r²SCAN+rVV10 run on AgHIF in Cmc21, (130) surface finished: γ_surf = 0.20 J/m²
r²SCAN+U run on Li2O6SnV2 in Pnma, #62 finished: bulk elastic modulus = 123 GPa
r²SCAN, over all directions run on SrCaNd2Ga2O8 in P21 finished: average electron effective mass = 0.72 m_0
DFT (r2SCAN) run on pyrite-type silicon dioxide finished: crystallographic density Dx = 4.55 g/cc, decomposition energy ΔEd (compound minus competing phases) = 543 meV/atom, atomisation energy per atom = 5.93 eV/atom; vs experiment: SiO2 (hexagonal): density = 2650 kg/m³, or 2.65 g/cm³ (298 K); SiO2 (phase not stated): cohesive energy = 6.24 eV per atom (atomization enthalpy at 298 K, from measured heats, thermochemical cycle)
r²SCAN+rVV10 run on indium(I) chloride in Ibam, #72 finished: calculated minimum direct energy gap = 1.51 eV
DFT (r2SCAN) run on Ge2Ni2P(100) surface in P21/m, #11, spin polarisation off finished: γ_surf = 0.88 J/m²
DFT (r2SCAN) run on LaRu4Th3 in P21/m, #11 finished: magnetic moment = 0.00 μ_B/atom
r²SCAN+rVV10 run on Bi15Ni26S16 in Pm, #6 finished: bulk elastic modulus = 72 GPa
DFT (r2SCAN) run on O6Pb2SbY in P21/c, #14 finished: calculated VBM–CBM gap = 3.29 eV
hybrid DFT (HSE06) run on ClF3GePb in P213, #198 finished: calculated minimum direct energy gap = 5.21 eV, calculated band gap with SOC = 4.50 eV
DFT (r2SCAN) run on Bi2O2S in Pnnm finished: shear modulus = 30 GPa, E-modulus = 77 GPa
DFT (r2SCAN) run on Ga2MgP4Si(110) surface in I-4, #82 finished: γ_surf = 1.02 J/m²